DFT results

According to HSE06 on r2SCAN+rVV10 geometries, orthorhombic antipolar HfO$_2$ (space group No. 61, Pbca) containing magnesium on 3.12% of its cation sites and charge-balancing oxygen vacancies on 1.56% of its O sites (on a (001) polar-phase template at -2% epitaxial strain, in its own energetically favored orientation, one Hf$_{31}$MgO$_{63}$ quasirandom configuration) (remark: not checked against measurements) has a HOMO energy relative to the polar Pca2_1 film, anion-aligned of -0.13 eV and a conduction band minimum relative to that of the polar Pca21 film (aligned at the anions) of -0.01 eV.
According to HSE06 on r2SCAN+rVV10 geometries, t-ZrO$_2$:Ba (P42/nmc) with 3.12% Ba on the cation sublattice and 1.56% charge-compensating V_O on the O sublattice (on a (111) polar-phase template at +1% epitaxial strain, in its own energetically favored orientation, one Zr$_{31}$BaO$_{63}$ quasirandom configuration) (remark: not checked against measurements; the tetragonal cell is distorted, and is tetragonal only on average) has a HOMO energy relative to the polar Pca2_1 film, anion-aligned of 0.18 eV and a conduction band minimum relative to that of the polar Pca21 film (aligned at the anions) of 0.11 eV.
According to HSE06 on r2SCAN+rVV10 geometries, polar orthorhombic (Pca21) Hf$_{0.5}$Zr$_{0.5}$O$_2$ with Sc on 6.25% of the cation sites and compensating vacancies on 1.56% of the O sites (on a (001) polar-phase template at -3% epitaxial strain, in its own energetically favored orientation, one Hf$_{15}$Zr$_{15}$Sc$_2$O$_{63}$ quasirandom configuration) (remark: not checked against measurements) has a HOMO energy relative to the polar Pca2_1 film, anion-aligned of -0.17 eV and a conduction band minimum relative to that of the polar Pca21 film (aligned at the anions) of -0.12 eV.
At the HSE06 on r2SCAN+rVV10 geometries level, polar orthorhombic (Pca21) Hf$_{0.5}$Zr$_{0.5}$O$_2$ with Al on 6.25% of the cation sites and compensating vacancies on 1.56% of the O sites (on a (001) polar-phase template at -2% epitaxial strain, in its own energetically favored orientation, one Hf$_{15}$Zr$_{15}$Al$_2$O$_{63}$ quasirandom configuration) (remark: not checked against measurements) shows a HOMO energy relative to the polar Pca2_1 film, anion-aligned of -0.10 eV and a conduction band minimum relative to that of the polar Pca21 film (aligned at the anions) of -0.21 eV.
According to HSE06 on r2SCAN+rVV10 geometries, t-HfO$_2$:Al (P42/nmc) with 6.25% Al on the cation sublattice and 1.56% charge-compensating V_O on the O sublattice (on a (001) polar-phase template at +2% epitaxial strain, in its own energetically favored orientation, one Hf$_{30}$Al$_2$O$_{63}$ quasirandom configuration) (remark: not checked against measurements; the tetragonal cell is distorted, and is tetragonal only on average) has a HOMO energy relative to the polar Pca2_1 film, anion-aligned of -0.07 eV and a conduction band minimum relative to that of the polar Pca21 film (aligned at the anions) of 0.57 eV.
According to HSE06 on r2SCAN+rVV10 geometries, t-ZrO$_2$:Sr (P42/nmc) with 3.12% Sr on the cation sublattice and 1.56% charge-compensating V_O on the O sublattice (on a (001) polar-phase template at +1% epitaxial strain, in its own energetically favored orientation, one Zr$_{31}$SrO$_{63}$ quasirandom configuration) (remark: not checked against measurements; the tetragonal cell is distorted, and is tetragonal only on average) has a HOMO energy relative to the polar Pca2_1 film, anion-aligned of -0.10 eV and a conduction band minimum relative to that of the polar Pca21 film (aligned at the anions) of 0.46 eV.
At the HSE06 on r2SCAN+rVV10 geometries level, tetragonal Hf$_{0.5}$Zr$_{0.5}$O$_2$:Ti (P42/nmc, Ti at 6.25% of cations) (on a (111) polar-phase template at -3% epitaxial strain, in its own energetically favored orientation, one Hf$_{15}$Zr$_{15}$Ti$_2$O$_{64}$ quasirandom configuration) (remark: not checked against measurements; the tetragonal cell is distorted, and is tetragonal only on average) shows a HOMO energy relative to the polar Pca2_1 film, anion-aligned of -0.14 eV and a conduction band minimum relative to that of the polar Pca21 film (aligned at the anions) of -0.19 eV.
At the HSE06 on r2SCAN+rVV10 geometries level, polar orthorhombic (Pca21) HfO2 with Ce on 6.25% of the cation sites (clamped to the polar phase's (111) plane at -1% biaxial strain, in its own lowest orientation, one quasi-random Hf30Ce2O64 cell) (remark: not checked against measurements) shows a HOMO energy relative to the polar Pca2_1 film, anion-aligned of 0.00 eV and a conduction band minimum relative to that of the polar Pca21 film (aligned at the anions) of 0.00 eV.
At the HSE06 on r2SCAN+rVV10 geometries level, polar orthorhombic (Pca21) HfO$_2$ with Sr on 3.12% of the cation sites and compensating vacancies on 1.56% of the O sites (on a (111) polar-phase template at -3% epitaxial strain, in its own energetically favored orientation, one Hf$_{31}$SrO$_{63}$ quasirandom configuration) (remark: not checked against measurements) shows a HOMO energy relative to the polar Pca2_1 film, anion-aligned of -0.01 eV and a conduction band minimum relative to that of the polar Pca21 film (aligned at the anions) of -0.03 eV.
According to HSE06 on r2SCAN+rVV10 geometries, orthorhombic antipolar HfO$_2$ (space group No. 61, Pbca) containing barium on 3.12% of its cation sites and charge-balancing oxygen vacancies on 1.56% of its O sites (on a (111) polar-phase template at 0% epitaxial strain, in its own energetically favored orientation, one Hf$_{31}$BaO$_{63}$ quasirandom configuration) (remark: not checked against measurements) has a HOMO energy relative to the polar Pca2_1 film, anion-aligned of -0.09 eV and a conduction band minimum relative to that of the polar Pca21 film (aligned at the anions) of 0.16 eV.
At the HSE06 on r2SCAN+rVV10 geometries level, non-polar orthorhombic (Pbcn) Hf0.5Zr0.5O2 with Ce on 6.25% of the cation sites (clamped to the polar phase's (111) plane at +2% biaxial strain, in its own lowest orientation, one quasi-random Hf15Zr15Ce2O64 cell) (remark: not checked against measurements) shows a HOMO energy relative to the polar Pca2_1 film, anion-aligned of -0.21 eV and a conduction band minimum relative to that of the polar Pca21 film (aligned at the anions) of -0.09 eV.
At the HSE06 on r2SCAN+rVV10 geometries level, monoclinic HfO$_2$, space group P21/c (epitaxially strained to the (001) plane of the polar phase at -1% biaxial strain, in its own lowest-energy orientation) (remark: not checked against measurements) shows a HOMO energy relative to the polar Pca2_1 film, anion-aligned of -0.05 eV and a conduction band minimum relative to that of the polar Pca21 film (aligned at the anions) of -0.41 eV.
At the HSE06 on r2SCAN+rVV10 geometries level, antipolar orthorhombic (Pbca) ZrO2 with Si on 6.25% of the cation sites (clamped to the polar phase's (111) plane at -2% biaxial strain, in its own lowest orientation, one quasi-random Zr30Si2O64 cell) (remark: not checked against measurements; the polar phase is strongly distorted) shows a HOMO energy relative to the polar Pca2_1 film, anion-aligned of 0.13 eV and a conduction band minimum relative to that of the polar Pca21 film (aligned at the anions) of -0.22 eV.
At the HSE06 on r2SCAN+rVV10 geometries level, tetragonal ZrO$_2$:Ge (P42/nmc, Ge at 6.25% of cations) (on a (001) polar-phase template at +2% epitaxial strain, in its own energetically favored orientation, one Zr$_{30}$Ge$_2$O$_{64}$ quasirandom configuration) (remark: not checked against measurements; the tetragonal cell is distorted, and is tetragonal only on average) shows a HOMO energy relative to the polar Pca2_1 film, anion-aligned of -0.07 eV and a conduction band minimum relative to that of the polar Pca21 film (aligned at the anions) of 0.16 eV.
According to HSE06 on r2SCAN+rVV10 geometries, t-HfO$_2$:Ca (P42/nmc) with 3.12% Ca on the cation sublattice and 1.56% charge-compensating V_O on the O sublattice (on a (001) polar-phase template at 0% epitaxial strain, in its own energetically favored orientation, one Hf$_{31}$CaO$_{63}$ quasirandom configuration) (remark: not checked against measurements) has a HOMO energy relative to the polar Pca2_1 film, anion-aligned of -0.06 eV and a conduction band minimum relative to that of the polar Pca21 film (aligned at the anions) of 0.53 eV.
At the HSE06 on r2SCAN+rVV10 geometries level, polar orthorhombic (Pca21) HfO2 with Si on 6.25% of the cation sites (clamped to the polar phase's (111) plane at 0% biaxial strain, in its own lowest orientation, one quasi-random Hf30Si2O64 cell) (remark: not checked against measurements) shows a HOMO energy relative to the polar Pca2_1 film, anion-aligned of 0.00 eV and a conduction band minimum relative to that of the polar Pca21 film (aligned at the anions) of 0.00 eV.
According to HSE06 on r2SCAN+rVV10 geometries, monoclinic (P21/c) Hf0.5Zr0.5O2 with Ge on 6.25% of the cation sites (clamped to the polar phase's (111) plane at -1% biaxial strain, in its own lowest orientation, one quasi-random Hf15Zr15Ge2O64 cell) (remark: not checked against measurements; the monoclinic phase is strongly distorted) has a HOMO energy relative to the polar Pca2_1 film, anion-aligned of -0.12 eV and a conduction band minimum relative to that of the polar Pca21 film (aligned at the anions) of -0.02 eV.
At the HSE06 on r2SCAN+rVV10 geometries level, monoclinic Hf$_{0.5}$Zr$_{0.5}$O$_2$, space group P21/c (on a (111) polar-phase template at -1% epitaxial strain, in its own energetically favored orientation, one Hf$_{16}$Zr$_{16}$O$_{64}$ quasirandom configuration) (remark: not checked against measurements; the monoclinic phase is strongly distorted) shows a HOMO energy relative to the polar Pca2_1 film, anion-aligned of -0.18 eV and a conduction band minimum relative to that of the polar Pca21 film (aligned at the anions) of 0.05 eV.
At the HSE06 on r2SCAN+rVV10 geometries level, orthorhombic antipolar ZrO$_2$ (space group No. 61, Pbca) containing magnesium on 3.12% of its cation sites and charge-balancing oxygen vacancies on 1.56% of its O sites (on a (111) polar-phase template at -3% epitaxial strain, in its own energetically favored orientation, one Zr$_{31}$MgO$_{63}$ quasirandom configuration) (remark: not checked against measurements) shows a HOMO energy relative to the polar Pca2_1 film, anion-aligned of -0.08 eV and a conduction band minimum relative to that of the polar Pca21 film (aligned at the anions) of 0.03 eV.
At the HSE06 on r2SCAN+rVV10 geometries level, t-Hf$_{0.5}$Zr$_{0.5}$O$_2$:Gd (P42/nmc) with 6.25% Gd on the cation sublattice and 1.56% charge-compensating V_O on the O sublattice (on a (111) polar-phase template at -2% epitaxial strain, in its own energetically favored orientation, one Hf$_{15}$Zr$_{15}$Gd$_2$O$_{63}$ quasirandom configuration) (remark: not checked against measurements; the tetragonal cell is distorted, and is tetragonal only on average; 4f levels left out) shows a HOMO energy relative to the polar Pca2_1 film, anion-aligned of -0.02 eV and a conduction band minimum relative to that of the polar Pca21 film (aligned at the anions) of 0.86 eV.
At the HSE06 on r2SCAN+rVV10 geometries level, polar orthorhombic (Pca21) Hf0.5Zr0.5O2 with Mg on 3.12% of the cation sites and compensating vacancies on 1.56% of the O sites (clamped to the polar phase's (111) plane at 0% biaxial strain, in its own lowest orientation, one quasi-random Zr16Hf15MgO63 cell) (remark: not checked against measurements) shows a HOMO energy relative to the polar Pca2_1 film, anion-aligned of 0.00 eV and a conduction band minimum relative to that of the polar Pca21 film (aligned at the anions) of 0.00 eV.
According to HSE06 on r2SCAN+rVV10 geometries, polar orthorhombic (Pca21) Hf0.5Zr0.5O2 with Y on 6.25% of the cation sites and compensating vacancies on 1.56% of the O sites (clamped to the polar phase's (001) plane at +3% biaxial strain, in its own lowest orientation, one quasi-random Hf15Zr15Y2O63 cell) (remark: not checked against measurements) has a HOMO energy relative to the polar Pca2_1 film, anion-aligned of -0.02 eV and a conduction band minimum relative to that of the polar Pca21 film (aligned at the anions) of 0.06 eV.
At the HSE06 on r2SCAN+rVV10 geometries level, t-ZrO$_2$:Y (P42/nmc) with 6.25% Y on the cation sublattice and 1.56% charge-compensating V_O on the O sublattice (on a (001) polar-phase template at 0% epitaxial strain, in its own energetically favored orientation, one Zr$_{30}$Y$_2$O$_{63}$ quasirandom configuration) (remark: not checked against measurements) shows a HOMO energy relative to the polar Pca2_1 film, anion-aligned of -0.12 eV and a conduction band minimum relative to that of the polar Pca21 film (aligned at the anions) of 0.64 eV.
According to HSE06 on r2SCAN+rVV10 geometries, monoclinic P21/c ZrO$_2$ doped with 6.25% Ce on the cation sites (on a (111) polar-phase template at +3% epitaxial strain, in its own energetically favored orientation, one Zr$_{30}$Ce$_2$O$_{64}$ quasirandom configuration) (remark: not checked against measurements) has a HOMO energy relative to the polar Pca2_1 film, anion-aligned of -0.16 eV and a conduction band minimum relative to that of the polar Pca21 film (aligned at the anions) of 0.13 eV.